* PbHgS2 (P3m1): mBJ (remark: doubtful) hole effective mass (harmonic mean over directions) 0.889 m0
* CdS2Zn (P-4m2, no. 115): r2SCAN hole effective mass (harmonic mean over directions) 0.381 m0
* Al2O8TaV (Cm, no. 8): r2SCAN+rVV10 hole effective mass (harmonic mean over directions) 3.201 m0
* CuBiBr2I2 (P2/m), at 3 GPa: LDA+U (remark: doubtful) hole effective mass (harmonic mean over directions) 0.646 m0
* M'-type lutetium tantalate, [010] axis strained uniaxially by +1.5%: r2SCAN hole effective mass (harmonic mean over directions) 1.852 m0, E_strain 0.687 meV per atom, uniaxial stress (tension positive) 1.287 GPa
* rutile GeO2 (P42/mnm), +1.6% uniaxial strain along [100]: WC hole effective mass (harmonic mean over directions) 2.659 m0, E_strain 0.906 meV per atom, uniaxial stress (tension positive) 1.963 GPa
* zinc metasilicate (R32, no. 155): PBE (remark: doubtful) hole effective mass (harmonic mean over directions) 1.308 m0
* MoO6W (P21/m, no. 11), [001] axis strained uniaxially by -1%: rev-vdW-DF2 hole effective mass (harmonic mean over directions) 1.769 m0, E_strain 0.273 meV per atom, uniaxial stress (tension positive) -0.247 GPa